{"compound": "trigonal AlBiIn₅P₅", "space_group": "P3m1, no. 156", "method": "PET-OMAD-S (machine-learned potential)", "lowest optical-branch frequency at the BZ center (negative for an imaginary mode) [cm-1]": 18.73}
{"compound": "monoclinic Co-Pd-Ni compound Co₂Pd₃Ni₄", "space_group": "C2/m, no. 12", "method": "PBEsol", "net magnetic moment μ [Bohr magnetons per atom]": 0.82}
{"compound": "trigonal C₂N₂Nb₃Ta", "space_group": "P3m1, no. 156", "method": "r2SCAN+rVV10", "atomic volume [Å^3/atom]": 11.1}
{"compound": "rhombohedral Cd₆S₅Te", "space_group": "R3, no. 146", "system": "at 3 GPa", "method": "optB86b-vdW", "calculated lowest direct bandgap [eV]": 0.930}